Computed values

decomposition of adsorbed MoO(OH) to adsorbed MoO and adsorbed OH on the Mo(110) surface; rev-vdW-DF2; molybdenum-oxygen distance in the activated complex (bond being broken) 2.48 angstrom; magnitude of the TS imaginary frequency with the slab atoms held fixed 61 cm^-1; net adsorbate charge at the transition state from Bader analysis -1.23 e; ZPE correction to the forward barrier -0.02 eV